| Compound | Method | Remark | Result |
|---|---|---|---|
| the gas-phase dissociation NHBr2⁺ → NBr2 + H⁺ | ωB97M-V//ωB97X-D3(BJ) | not checked against measurements | dissociation energy (T = 0 K) 7.85 eV |
| single C atom adsorbed on clean TiN(111) with Ti as the outermost layer | transition-state theory on r²SCAN+rVV10 with rev-vdW-DF2's prefactor | this method missed its lab check on barriers; the program warned about an electronic state; the slab's magnetism may be an artefact | jump rate per path along the easiest diffusion direction at 25 °C 0.00081 s⁻¹; jump rate per path along the easiest diffusion direction at 100 °C 1.4 s⁻¹; jump rate per path along the easiest diffusion direction at 250 °C 7100 s⁻¹; jump rate per path along the easiest diffusion direction at 400 °C 810000 s⁻¹ |